Calculated properties

scalar-relativistic CCSD(T) predicts that an isolated pair of neutral Zn and As atoms (lowest electronic state found, relative to the separate atoms) (remark: not checked against measurements) has a V(r = 1.1 Å) of 63.50 eV, a V(r = 1.2 Å) of 40.24 eV, a V(r = 1.3 Å) of 25.82 eV, a V(r = 1.4 Å) of 16.61 eV, a V(r = 1.5 Å) of 10.62 eV and a V(r = 1.6 Å) of 6.693 eV.

scalar-relativistic ωB97M-V gives the cadmium–tantalum neutral-atom pair in isolation (lowest electronic state found, relative to the separate atoms) (remark: not checked against measurements) a V(r = 0.4 Å) of 7840.9 eV, a V(r = 0.45 Å) of 5408.2 eV, a V(r = 0.5 Å) of 3822.6 eV, a V(r = 0.6 Å) of 2064.2 eV, a V(r = 0.7 Å) of 1181.3 eV and a V(r = 0.8 Å) of 691.6 eV.

scalar-relativistic MP2 gives the technetium–platinum neutral-atom pair in isolation (lowest electronic state found, relative to the separate atoms) (remark: not checked against measurements; lacks spin-orbit coupling, which matters here; far from CCSD(T), as second order isn't enough) a V(r = 1.6 Å) of 9.185 eV.

scalar-relativistic r2SCAN predicts that an isolated pair of neutral Xe atoms (lowest electronic state found, relative to the separate atoms) (remark: this method missed its lab check on noble gases' repulsion below 80 eV) has a V(r = 0.8 Å) of 826.2 eV, a V(r = 0.9 Å) of 539.1 eV, a V(r = 1 Å) of 359.0 eV, a V(r = 1.1 Å) of 247.0 eV, a V(r = 1.2 Å) of 175.1 eV and a V(r = 1.3 Å) of 126.9 eV.

scalar-relativistic MP2 predicts that the beryllium–gold neutral-atom pair in isolation (lowest electronic state found, relative to the separate atoms) (remark: not checked against measurements) has a V(r = 1.6 Å) of -0.303 eV and a V(r = 1.8 Å) of -2.039 eV.

scalar-relativistic Hartree-Fock gives the magnesium–xenon neutral-atom pair in isolation (lowest electronic state found, relative to the separate atoms) (remark: not checked against measurements) a V(r = 0.5 Å) of 1244.3 eV, a V(r = 0.6 Å) of 743.5 eV, a V(r = 0.7 Å) of 464.0 eV, a V(r = 0.8 Å) of 289.7 eV, a V(r = 0.9 Å) of 185.7 eV and a V(r = 1 Å) of 124.1 eV.

scalar-relativistic MP2 predicts that an isolated pair of neutral Zr and Sn atoms (lowest electronic state found, relative to the separate atoms) (remark: not checked against measurements; less sure, as one determinant describes the pair poorly) has a V(r = 0.45 Å) of 3925.8 eV and a V(r = 1.8 Å) of 8.409 eV.

scalar-relativistic ωB97M-V predicts that an isolated pair of neutral Be and Rh atoms (lowest electronic state found, relative to the separate atoms) (remark: not checked against measurements) has a V(r = 0.4 Å) of 730.9 eV, a V(r = 0.45 Å) of 524.8 eV, a V(r = 0.5 Å) of 386.1 eV, a V(r = 0.6 Å) of 221.2 eV, a V(r = 0.7 Å) of 131.1 eV and a V(r = 0.8 Å) of 77.84 eV.

scalar-relativistic Hartree-Fock gives an isolated pair of neutral O and Mg atoms (lowest electronic state found, relative to the separate atoms) (remark: not checked against measurements) a V(r = 1.3 Å) of 4.438 eV, a V(r = 1.4 Å) of 1.816 eV and a V(r = 1.5 Å) of 0.317 eV.

scalar-relativistic PBE0 predicts that the carbon–thallium neutral-atom pair in isolation (lowest electronic state found, relative to the separate atoms) (remark: not checked against measurements) has a V(r = 0.2 Å) of 7675.9 eV, a V(r = 0.25 Å) of 4766.6 eV, a V(r = 0.3 Å) of 3126.6 eV, a V(r = 0.35 Å) of 2115.0 eV, a V(r = 0.4 Å) of 1480.5 eV and a V(r = 0.45 Å) of 1069.7 eV.

scalar-relativistic ωB97M-V predicts that an isolated pair of neutral Cl and Mn atoms (lowest electronic state found, relative to the separate atoms) (remark: not checked against measurements) has a V(r = 1.1 Å) of 42.86 eV, a V(r = 1.2 Å) of 27.23 eV, a V(r = 1.3 Å) of 16.84 eV, a V(r = 1.4 Å) of 9.791 eV, a V(r = 1.5 Å) of 5.007 eV and a V(r = 1.6 Å) of 1.803 eV.

scalar-relativistic LDA predicts that the yttrium–cesium neutral-atom pair in isolation (lowest electronic state found, relative to the separate atoms) (remark: not checked against measurements) has a V(r = 0.35 Å) of 8283.4 eV, a V(r = 0.4 Å) of 5674.7 eV, a V(r = 0.45 Å) of 4064.2 eV, a V(r = 0.5 Å) of 3020.3 eV, a V(r = 0.6 Å) of 1749.2 eV and a V(r = 0.7 Å) of 1027.3 eV.

scalar-relativistic Hartree-Fock predicts that the helium–scandium neutral-atom pair in isolation (lowest electronic state found, relative to the separate atoms) (remark: not checked against measurements) has a V(r = 3.25 Å) of 0.112 eV and a V(r = 3.5 Å) of 0.071 eV.

scalar-relativistic PBE0 predicts that the lithium–potassium neutral-atom pair in isolation (lowest electronic state found, relative to the separate atoms) (remark: not checked against measurements) has a V(r = 2 Å) of 1.168 eV, a V(r = 2.2 Å) of 0.568 eV, a V(r = 2.4 Å) of 0.118 eV, a V(r = 2.6 Å) of -0.209 eV and a V(r = 2.8 Å) of -0.430 eV.

scalar-relativistic MP2 predicts that the strontium–indium neutral-atom pair in isolation (lowest electronic state found, relative to the separate atoms) (remark: not checked against measurements) has a V(r = 0.4 Å) of 5267.6 eV, a V(r = 0.45 Å) of 3720.2 eV, a V(r = 0.5 Å) of 2715.9 eV, a V(r = 0.6 Å) of 1562.8 eV, a V(r = 0.7 Å) of 944.0 eV and a V(r = 0.8 Å) of 570.2 eV.

scalar-relativistic PBE0 predicts that the sodium–phosphorus neutral-atom pair in isolation (lowest electronic state found, relative to the separate atoms) (remark: not checked against measurements) has a V(r = 0.1 Å) of 12194.0 eV, a V(r = 0.125 Å) of 8562.0 eV, a V(r = 0.15 Å) of 6320.3 eV, a V(r = 0.2 Å) of 3739.7 eV, a V(r = 0.25 Å) of 2356.8 eV and a V(r = 0.3 Å) of 1563.5 eV.

scalar-relativistic Hartree-Fock gives the bromine–osmium neutral-atom pair in isolation (lowest electronic state found, relative to the separate atoms) (remark: not checked against measurements) a V(r = 0.35 Å) of 9075.4 eV, a V(r = 0.4 Å) of 6224.5 eV, a V(r = 0.45 Å) of 4395.1 eV, a V(r = 0.5 Å) of 3141.1 eV, a V(r = 0.6 Å) of 1642.9 eV and a V(r = 0.7 Å) of 925.6 eV.

scalar-relativistic ωB97M-V predicts that the neon–potassium neutral-atom pair in isolation (lowest electronic state found, relative to the separate atoms) (remark: not checked against measurements) has a V(r = 0.9 Å) of 70.00 eV, a V(r = 1 Å) of 48.99 eV, a V(r = 1.1 Å) of 35.28 eV, a V(r = 1.2 Å) of 25.34 eV, a V(r = 1.3 Å) of 17.84 eV and a V(r = 1.4 Å) of 12.32 eV.

scalar-relativistic MP2 gives an isolated pair of neutral Cu and Zr atoms (lowest electronic state found, relative to the separate atoms) (remark: not checked against measurements) a V(r = 0.35 Å) of 5046.6 eV, a V(r = 0.4 Å) of 3519.7 eV, a V(r = 0.45 Å) of 2507.2 eV, a V(r = 0.5 Å) of 1832.1 eV, a V(r = 0.6 Å) of 1023.4 eV and a V(r = 0.7 Å) of 553.1 eV.

scalar-relativistic r2SCAN predicts that the carbon–zirconium neutral-atom pair in isolation (lowest electronic state found, relative to the separate atoms) (remark: not checked against measurements; r2SCAN's free Zr atom has a configuration that isn't the lowest in CCSD(T)) has a V(r = 1.3 Å) of 2.435 eV, a V(r = 1.4 Å) of -1.118 eV and a V(r = 1.5 Å) of -3.141 eV.

scalar-relativistic PBE0 gives the iodine–xenon neutral-atom pair in isolation (lowest electronic state found, relative to the separate atoms) (remark: not checked against measurements) a V(r = 1.4 Å) of 82.72 eV, a V(r = 1.5 Å) of 59.27 eV, a V(r = 1.6 Å) of 42.54 eV, a V(r = 1.8 Å) of 22.38 eV, a V(r = 2 Å) of 11.64 eV and a V(r = 2.2 Å) of 5.892 eV.

scalar-relativistic PBE0 predicts that the iron–strontium neutral-atom pair in isolation (lowest electronic state found, relative to the separate atoms) (remark: not checked against measurements) has a V(r = 1.2 Å) of 40.08 eV, a V(r = 1.3 Å) of 25.09 eV, a V(r = 1.4 Å) of 15.84 eV, a V(r = 1.5 Å) of 9.966 eV, a V(r = 1.6 Å) of 6.253 eV and a V(r = 1.8 Å) of 2.792 eV.

scalar-relativistic CCSD(T) predicts that the bromine–molybdenum neutral-atom pair in isolation (lowest electronic state found, relative to the separate atoms) (remark: not checked against measurements) has a V(r = 1 Å) of 182.8 eV, a V(r = 1.1 Å) of 118.7 eV, a V(r = 1.2 Å) of 77.39 eV, a V(r = 1.3 Å) of 50.10 eV, a V(r = 1.4 Å) of 32.09 eV and a V(r = 1.5 Å) of 20.29 eV.

scalar-relativistic MP2 gives the arsenic–gold neutral-atom pair in isolation (lowest electronic state found, relative to the separate atoms) (remark: not checked against measurements) a V(r = 1.8 Å) of 1.992 eV, a V(r = 2 Å) of -1.169 eV and a V(r = 2.2 Å) of -2.098 eV.

scalar-relativistic r2SCAN predicts that the neon–iridium neutral-atom pair in isolation (lowest electronic state found, relative to the separate atoms) (remark: not checked against measurements; lacks spin-orbit coupling, which matters here) has a V(r = 2.6 Å) of 0.084 eV and a V(r = 2.8 Å) of 0.032 eV.

scalar-relativistic Hartree-Fock predicts that the phosphorus–thallium neutral-atom pair in isolation (lowest electronic state found, relative to the separate atoms) (remark: not checked against measurements) has a V(r = 0.25 Å) of 11230.4 eV, a V(r = 0.3 Å) of 7209.0 eV, a V(r = 0.35 Å) of 4868.7 eV, a V(r = 0.4 Å) of 3397.9 eV, a V(r = 0.45 Å) of 2420.6 eV and a V(r = 0.5 Å) of 1761.9 eV.

scalar-relativistic MP2 predicts that an isolated Fe⁰–Fe⁰ atom pair (lowest electronic state found, relative to the separate atoms) (remark: not checked against measurements; less sure, as one determinant describes the pair poorly; far from CCSD(T), as second order isn't enough) has a V(r = 1.6 Å) of -9.652 eV.

scalar-relativistic MP2 gives the niobium–tellurium neutral-atom pair in isolation (lowest electronic state found, relative to the separate atoms) (remark: not checked against measurements) a V(r = 0.35 Å) of 8369.1 eV, a V(r = 0.4 Å) of 5741.1 eV, a V(r = 0.45 Å) of 4117.2 eV, a V(r = 0.5 Å) of 3061.1 eV, a V(r = 0.6 Å) of 1766.5 eV and a V(r = 0.7 Å) of 1029.5 eV.

scalar-relativistic LDA predicts that the beryllium–cesium neutral-atom pair in isolation (lowest electronic state found, relative to the separate atoms) (remark: not checked against measurements) has a V(r = 1.5 Å) of 10.07 eV, a V(r = 1.6 Å) of 7.256 eV, a V(r = 1.8 Å) of 4.111 eV, a V(r = 2 Å) of 2.576 eV, a V(r = 2.2 Å) of 1.442 eV and a V(r = 2.4 Å) of 0.727 eV.

scalar-relativistic ωB97M-V predicts that the copper–gallium neutral-atom pair in isolation (lowest electronic state found, relative to the separate atoms) (remark: not checked against measurements) has a V(r = 0.25 Å) of 9295.0 eV, a V(r = 0.3 Å) of 6071.4 eV, a V(r = 0.35 Å) of 4104.5 eV, a V(r = 0.4 Å) of 2761.3 eV, a V(r = 0.45 Å) of 1918.8 eV and a V(r = 0.5 Å) of 1380.2 eV.

scalar-relativistic LDA predicts that the rubidium–molybdenum neutral-atom pair in isolation (lowest electronic state found, relative to the separate atoms) (remark: not checked against measurements) has a V(r = 0.8 Å) of 476.1 eV, a V(r = 0.9 Å) of 304.2 eV, a V(r = 1 Å) of 195.3 eV, a V(r = 1.1 Å) of 126.7 eV, a V(r = 1.2 Å) of 82.85 eV and a V(r = 1.3 Å) of 54.57 eV.

scalar-relativistic Hartree-Fock gives the platinum–bismuth neutral-atom pair in isolation (lowest electronic state found, relative to the separate atoms) (remark: not checked against measurements) a V(r = 0.45 Å) of 8370.3 eV, a V(r = 0.5 Å) of 5835.8 eV, a V(r = 0.6 Å) of 3088.8 eV, a V(r = 0.7 Å) of 1758.2 eV, a V(r = 0.8 Å) of 1042.4 eV and a V(r = 0.9 Å) of 640.0 eV.